Computed values

Within r²SCAN, MnFe2NiB2 [Fmm2, #42] (+5.4% [100]/[010] shear strain) is found to have a density of states N(E) averaged over approximately E_F ± 0.2 eV of 0.549 states/eV per atom, a near-E_F spin polarization of -10.74 % and a maximum atom-resolved spin moment of 2.541 μB.

Within MACE-MPA-0 (machine-learned potential), Zr2Ti2CN3 [R-3m, #166] (-0.75% (0001) biaxial strain) is found to have a cell volume per atom of 11 Å³ per atom.

Within r²SCAN, Mn2NiCu [R3m, #160] is found to have a density of states N(E) averaged over approximately E_F ± 0.2 eV of 1.189 states/eV per atom and a Fermi velocity averaged over the Fermi surface of 2.467 10⁵ m/s.

Within PBEsol, Ti2MoIr [Fm-3m, #225] is found to have a density of states N(E) averaged over approximately E_F ± 0.2 eV of 0.792 states/eV per atom and a Fermi velocity averaged over the Fermi surface of 4.012 10⁵ m/s.